crystal & symmetry & system & expt. & theory & remark & result \\
\hline
MgSn$_{3}$O$_{4}$ & C2/m & two-dimensional structure, layer number N = 1 & - & r²SCAN+D3(BJ) & - & heat of formation -1.57 eV/atom \\
Ti$_{4}$Al$_{3}$ & - & slab cut parallel to the (0001) plane, around 11 angstroms thick, outermost aluminum swapped out for gallium & - & r²SCAN & doubtful: the cells may be in different spin or electronic states, so their differences needn't come from the stated change & E$_{vac}$ − E$_{F}$ 4.29 eV \\
PbCrO4 & I41/a & - & - & r²SCAN & - & electron band mass 1.13 mₑ \\
Sr$_{2}$MgZn(110) surface & Fm$\bar{3}$m & 5.6 Å thick layer & - & HSE & - & calculated band gap E$_{g}$ 0.00 eV \\
Hf$_{3}$AlCN & P$\bar{3}$m1 & substitutional B on the C site (BC), 1 out of 8 & - & SG4 & doubtful: it includes the strain energy of another functional's geometry & substitution energy E$_{sub}$ 1.37 eV \\
Ga$_{6}$PAs$_{5}$ & Pmm2 & substitutional Fe on the Ga site (FeGa) (site 1 of 4), 1 out of 24 & - & GGA-PBEsol & doubtful: the moment doesn't fit the electron count, so bands are partly filled on this k-mesh & calculated largest energy gap near the Fermi level 0.240 eV; calculated energy of the lowest unoccupied state relative to the highest occupied state 0.000 eV \\
ScNi$_{2}$Au & P4/mmm & neutral Sc vacancy (VSc), 32-atom cell, chemical potentials of the pure elements & - & PET-OMat-S (machine-learned potential) & - & E$_{form}$ 3.40 eV \\
TaWGe & P31m & Ti substituting for Ta, 1 in 9 & - & GAM & - & electronic density of states near the Fermi level (within about 0.4 eV) 0.439 states/eV per atom \\
Ca$_{2}$Cu$_{3}$(10$\bar{1}$0) surface & P$\bar{3}$m1 & 10.6 Å thick layer & - & r²SCAN & - & E$_{vac}$ − E$_{F}$ 3.13 eV \\
InGa$_{4}$Al$_{2}$P$_{7}$ & R3m & neutral P vacancy (VP) (site 1 of 7), calculated in a cell of 42 atoms & - & GGA-PBEsol & doubtful: it relaxed to a cell whose proportions differ from the given one's by over 8% & total magnetic moment per cell 0.874 μ_B; maximum local spin moment 0.070 μ_B \\
ZrTi$_{2}$SnSe$_{8}$ & C2/m & two-dimensional structure, layer number N = 1 & - & MGGAC & - & E$_{vac}$ − E$_{F}$ 6.24 eV \\
La$_{2}$Cu$_{2}$O$_{5}$(100) surface & C2/m & 18.3 Å thick layer & - & OFR2 & doubtful: it includes the strain energy of another functional's geometry & specific surface energy 0.62 J/m^2 \\
VCo3 & Pm-3m & Mo substituting for V, 1 in 8 & - & r²SCAN & - & substitution energy E$_{sub}$ 0.80 eV \\
Pt$_{2}$CuZn(11$\bar{2}$0) surface & R$\bar{3}$m & 5.5 Å thick layer & - & r²SCAN & - & mean NN distance 2.542 Å; z$_{max}$ − z$_{min}$ of the slab's atomic positions 4.351 Å; closest atom–atom distance 2.504 Å \\
L12 FePd$_{3}$ & - & substitutional Rh on the Pd site (RhPd), 1 out of 24 & - & LDA & doubtful & total magnetic moment per cell 33.05 μ_B \\
MgMn$_{2}$P$_{2}$O$_{8}$F$_{2}$ & P1 & neutral Mn vacancy (VMn) (site 2 of 2), 30-atom cell, chemical potentials of the pure elements & - & HSE & doubtful & E$_{form}$ 9.87 eV \\
CdInAsS & R3m & - & - & HSE & - & calculated minimum direct energy gap 0.848 eV; direction-averaged hole mass m$_{h}$ (harmonic mean) 0.151 mₑ \\
SiGe2N4 & P21/m & (010) surface, 4.5 Å film & - & r²SCAN & - & specific surface energy 2.61 J/m^2 \\
Tl$_{2}$ZnF$_{4}$ & I4/mmm & - & - & r²SCAN & - & electron band mass 0.46 mₑ \\
Co5Pt2 & C2/m & (001) surface, 17.1 Å film & - & EAM (force field) & - & specific surface energy 2.67 J/m^2 \\
In3AlSe6 & Cm & P substituting for Se (site 2 of 6), 1 in 18 & - & MS-PBEl & - & total magnetic moment per cell 1 μ_B; maximum local spin moment 0.336 μ_B \\
Ga8Ge & C2/m & Zn substituting for Ga (next to 8 Ga and 1 Ge), 1 in 24 & - & HSE & - & electronic density of states near the Fermi level (within about 0.4 eV) 0.338 states/eV per atom \\
In$_{2}$GaN$_{3}$(10$\bar{1}$0) surface & P$\bar{3}$m1 & 11.0 Å thick layer & - & r²SCAN & - & E$_{vac}$ − E$_{F}$ 5.18 eV \\
NiCu$_{4}$Al$_{5}$(101) surface & P4/mmm & 11.6 Å thick layer & - & LDA & - & E$_{vac}$ − E$_{F}$ 4.62 eV \\
TiTa & P4/nmm & - & - & r²SCAN+rVV10 & doubtful: it includes the strain energy of another functional's geometry & heat of formation 0.09 eV/atom \\
Hg$_{3}$Zn$_{4}$Te$_{7}$ & Cm & substitutional Al on the Zn site (AlZn) (site 1 of 4), 1 out of 12 & - & HSE & - & calculated largest energy gap near the Fermi level 0.655 eV; calculated energy of the lowest unoccupied state relative to the highest occupied state 0.000 eV \\
MgZn4S3Te2 & R3m & (11-20) surface, 4.0 Å film & - & PET-OMAD-S (machine-learned potential) & - & specific surface energy 0.23 J/m^2 \\
HfNb2Mo3N6 & P312 & Ta substituting for Nb (site 2 of 2), 1 in 6 & - & LAK & - & electronic density of states near the Fermi level (within about 0.4 eV) 0.359 states/eV per atom \\
ZrTaSn$_{2}$Se$_{8}$ & P2/m & neutral Se vacancy (VSe) (next to 2 Sn and 1 Ta), calculated in a cell of 36 atoms & - & r²SCAN+D3(BJ) & - & mean radial shift ⟨Δr⟩ of the defect's first neighbours (negative if inward) 0.082 Å; maximum change in position of a host atom 0.504 Å \\
CsVMo$_{2}$O$_{8}$ & P$\bar{3}$ & substitutional Nb on the Mo site ($\mathrm{Nb_{Mo}}$), 1 out of 6 & - & vdW-DF2 & doubtful: it includes the strain energy of another functional's geometry & substitution energy E$_{sub}$ -1.84 eV \\
Sr$_{2}$PdAg(110) surface & Fm$\bar{3}$m & 13.2 Å thick layer & - & HSE & - & calculated band gap E$_{g}$ 0.00 eV \\
TaB & Fm$\bar{3}$m & - & TaB (Cmcm): band gap 0 eV (a metal, no gap) & r²SCAN & - & calculated band gap E$_{g}$ 0.00 eV \\